DFT results

[r2SCAN shifted to the HSE06 gap] Rb3NaHg2H8 (space group P-3m1): refractive index at 589 nm (across c) = 1.88, refractive index at 589 nm (along c) = 1.87
[r2SCAN+rVV10 shifted to the HSE06 gap] SnSe5 (space group C2/m): refractive index at 589 nm (perpendicular to the ab plane) = 5.52, refractive index at 589 nm (along a) = 5.28, refractive index at 589 nm (along b) = 6.26
[r2SCAN shifted to the HSE06 gap] scheelite-type silver pertechnetate (space group I4_1/a): refractive index at 589 nm (across c) = 2.62, refractive index at 589 nm (along c) = 2.50
[r2SCAN+rVV10 shifted to the HSE06 gap] TlNaBr4 (space group Cmcm): refractive index at 589 nm (along a) = 2.02, refractive index at 589 nm (along b) = 2.07, refractive index at 589 nm (along c) = 2.14
[r2SCAN shifted to the HSE06 gap] PbLi2Na2O4 (space group C2/m): refractive index at 589 nm (at 14° from a) = 1.85, refractive index at 589 nm (along b) = 1.89, refractive index at 589 nm (at 52° from c) = 1.95
[r2SCAN+rVV10 shifted to the HSE06 gap] PbC12N4H10Cl2 (space group P-1): refractive index at 589 nm (at 37° from a) = 1.67, refractive index at 589 nm (at 36° from b) = 1.94, refractive index at 589 nm (at 35° from c) = 2.34
[r2SCAN shifted to the HSE06 gap] Ag2Pb2NpO6 (space group C2/m): refractive index at 589 nm (along c) = 2.08, refractive index at 589 nm (perpendicular to the bc plane) = 2.16, refractive index at 589 nm (along b) = 2.21
[r2SCAN+U shifted to the HSE06 gap] CaMn2O10P2 (space group Fddd): refractive index at 589 nm (along a) = 2.47, refractive index at 589 nm (along b) = 2.54, refractive index at 589 nm (along c) = 2.12
[r2SCAN shifted to the HSE06 gap + spin-orbit coupling] Pa2BaLi2O7 (space group I4/mmm): refractive index at 589 nm (across c) = 1.94, refractive index at 589 nm (along c) = 1.99
[r2SCAN shifted to the HSE06 gap] HoHP4O12 (space group P2_1/c): refractive index at 589 nm (along b) = 1.58, refractive index at 589 nm (at 38° from a) = 1.59, refractive index at 589 nm (at 27° from c) = 1.60
[r2SCAN+U+rVV10 shifted to the HSE06 gap] Fe2CuCl6 (space group Cc): refractive index at 589 nm (at 31° from a) = 1.26, refractive index at 589 nm (along b) = 1.49, refractive index at 589 nm (at 11° from c) = 1.94
[r2SCAN shifted to the HSE06 gap] NbLa2LiO6 (space group P2_1/c): refractive index at 589 nm (at 17° from c) = 2.13, refractive index at 589 nm (along b) = 2.15, refractive index at 589 nm (at 18° from a) = 2.16
[r2SCAN shifted to the HSE06 gap] Ba2LiB5O10 (space group P2_1/m): refractive index at 589 nm (at 32° from c) = 1.65, refractive index at 589 nm (along b) = 1.67, refractive index at 589 nm (at 47° from a) = 1.68
[r2SCAN+rVV10 shifted to the HSE06 gap] C13H15FN2O2 (space group C2/c): refractive index at 589 nm (at 26° from c) = 1.53, refractive index at 589 nm (along b) = 2.15, refractive index at 589 nm (at 45° from a) = 2.24
[r2SCAN shifted to the HSE06 gap] Lu2BaO4 (space group Pnma): refractive index at 589 nm (along a) = 2.00, refractive index at 589 nm (along b) = 2.02, refractive index at 589 nm (along c) = 2.00
[r2SCAN+rVV10 shifted to the HSE06 gap] Sn2BaTl2S4 (space group C2/m): refractive index at 589 nm (at 55° from c) = 2.66, refractive index at 589 nm (at 28° from a) = 3.11, refractive index at 589 nm (along b) = 3.76